transition-state theory with Eckart tunneling on ωB97M-V//ωB97X-D3(BJ) gives the homogeneous gas reaction in which Ta(CH3)3Cl2 and SiCl(CH3)3 swap ligands to yield Ta(CH3)2Cl3 and Si(CH3)4 (remark: not checked against measurements) a log10 k at 100 °C (high-pressure limit, k in cm³ molecule⁻¹ s⁻¹) of -39.2, a log10 k at 200 °C (high-pressure limit, k in cm³ molecule⁻¹ s⁻¹) of -34.3, a log10 k at 300 °C (high-pressure limit, k in cm³ molecule⁻¹ s⁻¹) of -31.0 and a log10 k at 400 °C (high-pressure limit, k in cm³ molecule⁻¹ s⁻¹) of -28.7.

transition-state theory with Eckart tunneling on CCSD(T)//ωB97X-D3(BJ) predicts that the gas-phase oxidative addition of CH4 to RuCl2(CO)2 to form RuH(CH3)Cl2(CO)2 (remark: the same calculation in ωB97M-V missed its lab check on rates; a lower saddle may exist; may be far slower at low pressure; its basis overbinds saddles with such heavy atoms, so the barrier is probably too low) has a log10 k at 100 °C (high-pressure limit, k in cm³ molecule⁻¹ s⁻¹) of -29.2, a log10 k at 200 °C (high-pressure limit, k in cm³ molecule⁻¹ s⁻¹) of -25.8, a log10 k at 300 °C (high-pressure limit, k in cm³ molecule⁻¹ s⁻¹) of -23.5 and a log10 k at 400 °C (high-pressure limit, k in cm³ molecule⁻¹ s⁻¹) of -21.8.

transition-state theory with Eckart tunneling on ωB97M-V//ωB97X-D3(BJ) predicts that SiHCl3 + (CH3)3CNH2 → SiHCl2NHC(CH3)3 + HCl (gas-phase protonolysis) (remark: this method missed its lab check on rates) has a log10 k at 100 °C (high-pressure limit, k in cm³ molecule⁻¹ s⁻¹) of -19.8, a log10 k at 200 °C (high-pressure limit, k in cm³ molecule⁻¹ s⁻¹) of -18.9, a log10 k at 300 °C (high-pressure limit, k in cm³ molecule⁻¹ s⁻¹) of -18.3 and a log10 k at 400 °C (high-pressure limit, k in cm³ molecule⁻¹ s⁻¹) of -17.9.

transition-state theory with Eckart tunneling on ωB97M-V//ωB97X-D3(BJ) gives the homogeneous gas reaction in which RuOF4 and AlH(CH3)2 swap ligands to yield RuH(O)F3 and Al(CH3)2F (remark: not checked against measurements; a far lower saddle may exist; overstated, as the saddle lies below the reactants) a log10 k at 100 °C (high-pressure limit, k in cm³ molecule⁻¹ s⁻¹) of -10.4, a log10 k at 200 °C (high-pressure limit, k in cm³ molecule⁻¹ s⁻¹) of -11.3, a log10 k at 300 °C (high-pressure limit, k in cm³ molecule⁻¹ s⁻¹) of -11.8 and a log10 k at 400 °C (high-pressure limit, k in cm³ molecule⁻¹ s⁻¹) of -12.1.

transition-state theory with Eckart tunneling on PBE0-D3(BJ)//ωB97X-D3(BJ) gives the gas-phase abstraction pathway from B(CH3)3 + Cl to B(CH2)(CH3)2 + HCl (remark: a lower saddle may exist; overstated, as the saddle lies below the reactants) a log10 k at 100 °C (high-pressure limit, k in cm³ molecule⁻¹ s⁻¹) of -9.3, a log10 k at 200 °C (high-pressure limit, k in cm³ molecule⁻¹ s⁻¹) of -9.3, a log10 k at 300 °C (high-pressure limit, k in cm³ molecule⁻¹ s⁻¹) of -9.3 and a log10 k at 400 °C (high-pressure limit, k in cm³ molecule⁻¹ s⁻¹) of -9.3.

transition-state theory with Eckart tunneling on r²SCAN-D4//ωB97X-D3(BJ) gives the gas-phase reaction Ru(acac)2(CO)2 + C6H5OH → Ru(OC6H5)(acac)(CO)2 + Hacac (second reactant: a molecular model of a phenolic hydroxyl; surface modeled: an oxidised carbon mask, or a resist; Hacac: acetylacetone (enol), acac: acetylacetonate) (remark: not checked against measurements; in ωB97M-V at 300 °C it's limited by the products' separation, so only an upper bound; the new group bends back onto the metal, which a surface may not allow) a log10 k at 100 °C (high-pressure limit, k in cm³ molecule⁻¹ s⁻¹) of -24.7, a log10 k at 200 °C (high-pressure limit, k in cm³ molecule⁻¹ s⁻¹) of -21.3, a log10 k at 300 °C (high-pressure limit, k in cm³ molecule⁻¹ s⁻¹) of -19.1 and a log10 k at 400 °C (high-pressure limit, k in cm³ molecule⁻¹ s⁻¹) of -17.6.

transition-state theory with Eckart tunneling on PBE0-D3(BJ)//ωB97X-D3(BJ) predicts that TiCl4 + CH3CH2OH → Ti(CH3CH2O)Cl3 + HCl (gas-phase protonolysis) (remark: the same calculation in ωB97M-V missed its lab check on rates) has a log10 k at 100 °C (high-pressure limit, k in cm³ molecule⁻¹ s⁻¹) of -15.7, a log10 k at 200 °C (high-pressure limit, k in cm³ molecule⁻¹ s⁻¹) of -15.4, a log10 k at 300 °C (high-pressure limit, k in cm³ molecule⁻¹ s⁻¹) of -15.2 and a log10 k at 400 °C (high-pressure limit, k in cm³ molecule⁻¹ s⁻¹) of -15.0.

transition-state theory with Eckart tunneling on r²SCAN-D4//ωB97X-D3(BJ) predicts that W(CH3O)Cl4 + CH3OH → W(CH3O)2Cl3 + HCl (gas-phase protonolysis) (remark: the same calculation in ωB97M-V missed its lab check on rates; overstated, as the saddle lies below the reactants; strong spin-orbit coupling is left out) has a log10 k at 100 °C (high-pressure limit, k in cm³ molecule⁻¹ s⁻¹) of -11.1, a log10 k at 200 °C (high-pressure limit, k in cm³ molecule⁻¹ s⁻¹) of -11.9, a log10 k at 300 °C (high-pressure limit, k in cm³ molecule⁻¹ s⁻¹) of -12.3 and a log10 k at 400 °C (high-pressure limit, k in cm³ molecule⁻¹ s⁻¹) of -12.6.

transition-state theory with Eckart tunneling on CCSD(T)//ωB97X-D3(BJ) gives Ta(CH3)3Cl2 + HCl → Ta(CH3)2Cl3 + CH4 (gas-phase protonolysis) (remark: the same calculation in ωB97M-V missed its lab check on rates; its basis overbinds saddles with such heavy atoms, so the barrier is probably too low) a log10 k at 100 °C (high-pressure limit, k in cm³ molecule⁻¹ s⁻¹) of -18.2, a log10 k at 200 °C (high-pressure limit, k in cm³ molecule⁻¹ s⁻¹) of -17.2, a log10 k at 300 °C (high-pressure limit, k in cm³ molecule⁻¹ s⁻¹) of -16.4 and a log10 k at 400 °C (high-pressure limit, k in cm³ molecule⁻¹ s⁻¹) of -15.9.

transition-state theory with Eckart tunneling on CCSD(T)//ωB97X-D3(BJ) gives the gas-phase protolysis WCl5 + HBr → WBrCl4 + HCl (remark: the same calculation in ωB97M-V missed its lab check on rates; strong spin-orbit coupling is left out; its basis overbinds saddles with such heavy atoms, so the barrier is probably too low) a log10 k at 100 °C (high-pressure limit, k in cm³ molecule⁻¹ s⁻¹) of -14.8, a log10 k at 200 °C (high-pressure limit, k in cm³ molecule⁻¹ s⁻¹) of -14.4, a log10 k at 300 °C (high-pressure limit, k in cm³ molecule⁻¹ s⁻¹) of -14.1 and a log10 k at 400 °C (high-pressure limit, k in cm³ molecule⁻¹ s⁻¹) of -13.9.

transition-state theory with Eckart tunneling on PW6B95-D3(BJ)//ωB97X-D3(BJ) gives the gas-phase oxygen transfer IrH(PF3)3 + N2O → IrH(O)(PF3)3 + N2 (remark: the same calculation in ωB97M-V missed its lab check on rates; needs a change of spin, so may be far slower; strong spin-orbit coupling is left out; a far lower saddle may exist) a log10 of the high-pressure rate constant k_∞ (cm³ molecule⁻¹ s⁻¹) on the singlet potential energy surface at T = 100 °C of -36.7, a log10 of the high-pressure rate constant k_∞ (cm³ molecule⁻¹ s⁻¹) on the singlet potential energy surface at T = 200 °C of -31.9, a log10 of the high-pressure rate constant k_∞ (cm³ molecule⁻¹ s⁻¹) on the singlet potential energy surface at T = 300 °C of -28.7 and a log10 of the high-pressure rate constant k_∞ (cm³ molecule⁻¹ s⁻¹) on the singlet potential energy surface at T = 400 °C of -26.4.

transition-state theory with Eckart tunneling on r²SCAN-D4//ωB97X-D3(BJ) predicts that the gas-phase ligand exchange WH2Cp2 + SiH2I2 → WHCp2I + SiH3I (remark: not checked against measurements; part of the path wasn't followed, so the barrier may be higher) has a log10 k at 100 °C (high-pressure limit, k in cm³ molecule⁻¹ s⁻¹) of -29.5, a log10 k at 200 °C (high-pressure limit, k in cm³ molecule⁻¹ s⁻¹) of -26.5, a log10 k at 300 °C (high-pressure limit, k in cm³ molecule⁻¹ s⁻¹) of -24.5 and a log10 k at 400 °C (high-pressure limit, k in cm³ molecule⁻¹ s⁻¹) of -23.1.

transition-state theory with Eckart tunneling on r²SCAN-D4//ωB97X-D3(BJ) gives the homogeneous gas reaction in which MoBr4 and SiCl4 swap ligands to yield MoBr3Cl and SiBrCl3 (remark: not checked against measurements; a lower saddle may exist) a log10 k at 100 °C (high-pressure limit, k in cm³ molecule⁻¹ s⁻¹) of -30.9, a log10 k at 200 °C (high-pressure limit, k in cm³ molecule⁻¹ s⁻¹) of -27.5, a log10 k at 300 °C (high-pressure limit, k in cm³ molecule⁻¹ s⁻¹) of -25.2 and a log10 k at 400 °C (high-pressure limit, k in cm³ molecule⁻¹ s⁻¹) of -23.5.

transition-state theory with Eckart tunneling on CCSD(T)//ωB97X-D3(BJ) predicts that the homogeneous gas reaction in which ZrCl4 and GeH4 swap ligands to yield ZrHCl3 and GeH3Cl (remark: not checked against measurements; its basis overbinds saddles with such heavy atoms, so the barrier is probably too low) has a log10 k at 100 °C (high-pressure limit, k in cm³ molecule⁻¹ s⁻¹) of -33.5, a log10 k at 200 °C (high-pressure limit, k in cm³ molecule⁻¹ s⁻¹) of -29.1, a log10 k at 300 °C (high-pressure limit, k in cm³ molecule⁻¹ s⁻¹) of -26.3 and a log10 k at 400 °C (high-pressure limit, k in cm³ molecule⁻¹ s⁻¹) of -24.2.

transition-state theory with Eckart tunneling on r²SCAN-D4//ωB97X-D3(BJ) gives the gas-phase oxidative addition of CH4 to Mo(C6H6)(CO)2 to form MoH(C6H6)(CH3)(CO)2 (remark: the same calculation in ωB97M-V missed its lab check on rates; part of the path wasn't followed, so the barrier may be higher; may be far slower at low pressure) a log10 k at 100 °C (high-pressure limit, k in cm³ molecule⁻¹ s⁻¹) of -16.4, a log10 k at 200 °C (high-pressure limit, k in cm³ molecule⁻¹ s⁻¹) of -15.6, a log10 k at 300 °C (high-pressure limit, k in cm³ molecule⁻¹ s⁻¹) of -15.0 and a log10 k at 400 °C (high-pressure limit, k in cm³ molecule⁻¹ s⁻¹) of -14.6.

transition-state theory with Eckart tunneling on r²SCAN-D4//ωB97X-D3(BJ) predicts that the O-atom transfer Pt(PF3)3(g) + N2O(g) → PtO(PF3)3(g) + N2(g) (remark: the same calculation in ωB97M-V missed its lab check on rates; needs a change of spin, so may be far slower; a path in another spin may be far faster; strong spin-orbit coupling is left out; a far lower saddle may exist) has a common logarithm of the limiting high-pressure second-order rate constant in cm³/(molecule·s) at 100 °C via the triplet pathway of -45.4, a common logarithm of the limiting high-pressure second-order rate constant in cm³/(molecule·s) at 200 °C via the triplet pathway of -38.5, a common logarithm of the limiting high-pressure second-order rate constant in cm³/(molecule·s) at 300 °C via the triplet pathway of -34.0 and a common logarithm of the limiting high-pressure second-order rate constant in cm³/(molecule·s) at 400 °C via the triplet pathway of -30.8.

transition-state theory with Eckart tunneling on r²SCAN-D4//ωB97X-D3(BJ) gives the homogeneous gas reaction in which ZrHF3 and SiH4 swap ligands to yield ZrH2F2 and SiH3F (remark: not checked against measurements) a log10 k at 100 °C (high-pressure limit, k in cm³ molecule⁻¹ s⁻¹) of -26.5, a log10 k at 200 °C (high-pressure limit, k in cm³ molecule⁻¹ s⁻¹) of -23.7, a log10 k at 300 °C (high-pressure limit, k in cm³ molecule⁻¹ s⁻¹) of -21.9 and a log10 k at 400 °C (high-pressure limit, k in cm³ molecule⁻¹ s⁻¹) of -20.5.

transition-state theory with Eckart tunneling on PBE0-D3(BJ)//ωB97X-D3(BJ) gives the gas-phase oxidative addition Ir(MeCp) + H2S → IrH(MeCp)(SH) (remark: the same calculation in ωB97M-V missed its lab check on rates; in ωB97M-V at 300 °C it's limited by collisions, so only an upper bound; needs a change of spin, so may be far slower; overstated, as the saddle lies below the reactants; may be far slower at low pressure; strong spin-orbit coupling is left out) a common logarithm of the limiting high-pressure second-order rate constant in cm³/(molecule·s) at 100 °C via the triplet pathway of -9.4, a common logarithm of the limiting high-pressure second-order rate constant in cm³/(molecule·s) at 200 °C via the triplet pathway of -9.3, a common logarithm of the limiting high-pressure second-order rate constant in cm³/(molecule·s) at 300 °C via the triplet pathway of -9.3 and a common logarithm of the limiting high-pressure second-order rate constant in cm³/(molecule·s) at 400 °C via the triplet pathway of -9.3.

transition-state theory with Eckart tunneling on r²SCAN-D4//ωB97X-D3(BJ) gives the gas-phase silylation SiH3N(CH3)2 + Si2Cl6 → SiH3SiCl3 + SiCl3N(CH3)2 (remark: not checked against measurements) a log10 k at 100 °C (high-pressure limit, k in cm³ molecule⁻¹ s⁻¹) of -34.0, a log10 k at 200 °C (high-pressure limit, k in cm³ molecule⁻¹ s⁻¹) of -30.3, a log10 k at 300 °C (high-pressure limit, k in cm³ molecule⁻¹ s⁻¹) of -27.9 and a log10 k at 400 °C (high-pressure limit, k in cm³ molecule⁻¹ s⁻¹) of -26.1.

transition-state theory with Eckart tunneling on ωB97M-V//ωB97X-D3(BJ) predicts that Al(CH3CH(CH3)O)(CH3)(NH2)(g) + NH3(g) → Al(CH3CH(CH3)O)(NH2)2(g) + CH4(g) (remark: this method missed its lab check on rates) has a log10 k at 100 °C (high-pressure limit, k in cm³ molecule⁻¹ s⁻¹) of -19.0, a log10 k at 200 °C (high-pressure limit, k in cm³ molecule⁻¹ s⁻¹) of -17.9, a log10 k at 300 °C (high-pressure limit, k in cm³ molecule⁻¹ s⁻¹) of -17.1 and a log10 k at 400 °C (high-pressure limit, k in cm³ molecule⁻¹ s⁻¹) of -16.5.

transition-state theory with Eckart tunneling on PW6B95-D3(BJ)//ωB97X-D3(BJ) predicts that the gas-phase ligand exchange Cu(dmap)2 + Al(CH3)2Cl → Cu(dmap)Cl + Al(dmap)(CH3)2 (dmap: 1-dimethylamino-2-propoxide) (remark: not checked against measurements; in ωB97M-V at 300 °C it's limited by collisions, so only an upper bound; overstated, as the saddle lies below the reactants; the pair may be trapped as a complex) has a log10 k at 100 °C (high-pressure limit, k in cm³ molecule⁻¹ s⁻¹) of -9.6, a log10 k at 200 °C (high-pressure limit, k in cm³ molecule⁻¹ s⁻¹) of -9.5, a log10 k at 300 °C (high-pressure limit, k in cm³ molecule⁻¹ s⁻¹) of -9.5 and a log10 k at 400 °C (high-pressure limit, k in cm³ molecule⁻¹ s⁻¹) of -9.5.

transition-state theory with Eckart tunneling on PBE0-D3(BJ)//ωB97X-D3(BJ) predicts that gas-phase protolytic ligand exchange between Al(CH3)2Cl and CH3C(O)OH forming Al(CH3C(O)O)(CH3)Cl and CH4 (remark: the same calculation in ωB97M-V missed its lab check on rates; in ωB97M-V at 300 °C it's limited by collisions, so only an upper bound; overstated, as the saddle lies below the reactants) has a log10 k at 100 °C (high-pressure limit, k in cm³ molecule⁻¹ s⁻¹) of -9.4, a log10 k at 200 °C (high-pressure limit, k in cm³ molecule⁻¹ s⁻¹) of -9.4, a log10 k at 300 °C (high-pressure limit, k in cm³ molecule⁻¹ s⁻¹) of -9.4 and a log10 k at 400 °C (high-pressure limit, k in cm³ molecule⁻¹ s⁻¹) of -9.4.

transition-state theory with Eckart tunneling on CCSD(T)//ωB97X-D3(BJ) gives the abstraction reaction GeCl2 + SiCl3 → GeCl + SiCl4 in the gas phase (remark: this method's rates of abstraction were about tenfold off measurements; overstated, as the saddle lies below the reactants; its basis overbinds saddles with such heavy atoms, so the barrier is probably too low) a log10 k at 100 °C (high-pressure limit, k in cm³ molecule⁻¹ s⁻¹) of -12.1, a log10 k at 200 °C (high-pressure limit, k in cm³ molecule⁻¹ s⁻¹) of -12.7, a log10 k at 300 °C (high-pressure limit, k in cm³ molecule⁻¹ s⁻¹) of -13.1 and a log10 k at 400 °C (high-pressure limit, k in cm³ molecule⁻¹ s⁻¹) of -13.4.

transition-state theory with Eckart tunneling on r²SCAN-D4//ωB97X-D3(BJ) gives the gas-phase ligand exchange Ir(acac)(cod) + Al(CH3)3 → Ir(CH3)(cod) + Al(acac)(CH3)2 (acac: acetylacetonate, cod: 1,5-cyclooctadiene) (remark: not checked against measurements; a lower saddle may exist; overstated, as the saddle lies below the reactants; the pair may be trapped as a complex) a log10 k at 100 °C (high-pressure limit, k in cm³ molecule⁻¹ s⁻¹) of -10.1, a log10 k at 200 °C (high-pressure limit, k in cm³ molecule⁻¹ s⁻¹) of -11.2, a log10 k at 300 °C (high-pressure limit, k in cm³ molecule⁻¹ s⁻¹) of -12.0 and a log10 k at 400 °C (high-pressure limit, k in cm³ molecule⁻¹ s⁻¹) of -12.5.

transition-state theory with Eckart tunneling on PBE0-D3(BJ)//ωB97X-D3(BJ) gives the gas-phase protolysis Ta(N(CH3)2)5 + CH3OH → Ta(N(CH3)2)4(CH3O) + HN(CH3)2 (remark: the same calculation in ωB97M-V missed its lab check on rates; overstated, as the saddle lies below the reactants) a log10 k at 100 °C (high-pressure limit, k in cm³ molecule⁻¹ s⁻¹) of -14.2, a log10 k at 200 °C (high-pressure limit, k in cm³ molecule⁻¹ s⁻¹) of -14.5, a log10 k at 300 °C (high-pressure limit, k in cm³ molecule⁻¹ s⁻¹) of -14.6 and a log10 k at 400 °C (high-pressure limit, k in cm³ molecule⁻¹ s⁻¹) of -14.7.

transition-state theory with Eckart tunneling on CCSD(T)//ωB97X-D3(BJ) gives the homogeneous gas reaction in which CuCl and GeH4 swap ligands to yield CuH and GeH3Cl (remark: not checked against measurements; its basis overbinds saddles with such heavy atoms, so the barrier is probably too low) a log10 k at 100 °C (high-pressure limit, k in cm³ molecule⁻¹ s⁻¹) of -17.0, a log10 k at 200 °C (high-pressure limit, k in cm³ molecule⁻¹ s⁻¹) of -15.3, a log10 k at 300 °C (high-pressure limit, k in cm³ molecule⁻¹ s⁻¹) of -14.2 and a log10 k at 400 °C (high-pressure limit, k in cm³ molecule⁻¹ s⁻¹) of -13.5.

transition-state theory with Eckart tunneling on r²SCAN-D4//ωB97X-D3(BJ) gives the gas-phase abstraction Ru(cymene)(tmm) + F → Ru(cyclo[C(C(CH3)2)CHCHC(CH3)CHCH])(tmm) + HF (cymene: p-cymene, tmm: trimethylenemethane) (remark: not checked against measurements; in ωB97M-V at 300 °C it's limited by collisions, so only an upper bound; overstated, as the saddle lies below the reactants) a log10 k at 100 °C (high-pressure limit, k in cm³ molecule⁻¹ s⁻¹) of -9.3, a log10 k at 200 °C (high-pressure limit, k in cm³ molecule⁻¹ s⁻¹) of -9.2, a log10 k at 300 °C (high-pressure limit, k in cm³ molecule⁻¹ s⁻¹) of -9.2 and a log10 k at 400 °C (high-pressure limit, k in cm³ molecule⁻¹ s⁻¹) of -9.2.

transition-state theory with Eckart tunneling on CCSD(T)//ωB97X-D3(BJ) predicts that the gas-phase oxidative addition CuI + CH3CH2I → Cu(C2H5)I2 (remark: the same calculation in ωB97M-V missed its lab check on rates; a large T1 diagnostic; needs a change of spin, so may be far slower; may be far slower at low pressure; a path in another spin may be far faster; backside and radical paths weren't searched; its basis overbinds saddles with such heavy atoms, so the barrier is probably too low) has a common logarithm of the limiting high-pressure second-order rate constant in cm³/(molecule·s) at 100 °C via the triplet pathway of -42.6, a common logarithm of the limiting high-pressure second-order rate constant in cm³/(molecule·s) at 200 °C via the triplet pathway of -36.3, a common logarithm of the limiting high-pressure second-order rate constant in cm³/(molecule·s) at 300 °C via the triplet pathway of -32.2 and a common logarithm of the limiting high-pressure second-order rate constant in cm³/(molecule·s) at 400 °C via the triplet pathway of -29.3.

transition-state theory with Eckart tunneling on PBE0-D3(BJ)//ωB97X-D3(BJ) gives Rh(NH2)2F4 + NH3 → Rh(NH2)3F3 + HF (gas-phase protonolysis) (remark: the same calculation in ωB97M-V missed its lab check on rates; needs a change of spin, so may be far slower) a decadic logarithm of the limiting high-pressure rate constant k_∞ in cm³ molecule⁻¹ s⁻¹ at 100 °C on the quartet potential energy surface of -16.7, a decadic logarithm of the limiting high-pressure rate constant k_∞ in cm³ molecule⁻¹ s⁻¹ at 200 °C on the quartet potential energy surface of -15.8, a decadic logarithm of the limiting high-pressure rate constant k_∞ in cm³ molecule⁻¹ s⁻¹ at 300 °C on the quartet potential energy surface of -15.1 and a decadic logarithm of the limiting high-pressure rate constant k_∞ in cm³ molecule⁻¹ s⁻¹ at 400 °C on the quartet potential energy surface of -14.7.

transition-state theory with Eckart tunneling on CCSD(T)//ωB97X-D3(BJ) gives the gas-phase protolysis SnCl4 + CH3CH2OH → Sn(CH3CH2O)Cl3 + HCl (remark: the same calculation in ωB97M-V missed its lab check on rates; its basis overbinds saddles with such heavy atoms, so the barrier is probably too low) a log10 k at 100 °C (high-pressure limit, k in cm³ molecule⁻¹ s⁻¹) of -20.4, a log10 k at 200 °C (high-pressure limit, k in cm³ molecule⁻¹ s⁻¹) of -19.1, a log10 k at 300 °C (high-pressure limit, k in cm³ molecule⁻¹ s⁻¹) of -18.3 and a log10 k at 400 °C (high-pressure limit, k in cm³ molecule⁻¹ s⁻¹) of -17.7.

transition-state theory with Eckart tunneling on PBE0-D3(BJ)//ωB97X-D3(BJ) gives Si(CH3)4 + CH3SH → Si(CH3)3(SCH3) + CH4 (gas-phase protonolysis) (remark: the same calculation in ωB97M-V missed its lab check on rates) a log10 k at 100 °C (high-pressure limit, k in cm³ molecule⁻¹ s⁻¹) of -43.1, a log10 k at 200 °C (high-pressure limit, k in cm³ molecule⁻¹ s⁻¹) of -37.0, a log10 k at 300 °C (high-pressure limit, k in cm³ molecule⁻¹ s⁻¹) of -33.0 and a log10 k at 400 °C (high-pressure limit, k in cm³ molecule⁻¹ s⁻¹) of -30.1.

transition-state theory with Eckart tunneling on CCSD(T)//ωB97X-D3(BJ) predicts that Si(CH3)4 + CH3CH2OH → Si(CH3)3(OCH2CH3) + CH4 (gas-phase protonolysis) (remark: the same calculation in ωB97M-V missed its lab check on rates) has a log10 k at 100 °C (high-pressure limit, k in cm³ molecule⁻¹ s⁻¹) of -40.7, a log10 k at 200 °C (high-pressure limit, k in cm³ molecule⁻¹ s⁻¹) of -35.2, a log10 k at 300 °C (high-pressure limit, k in cm³ molecule⁻¹ s⁻¹) of -31.5 and a log10 k at 400 °C (high-pressure limit, k in cm³ molecule⁻¹ s⁻¹) of -28.9.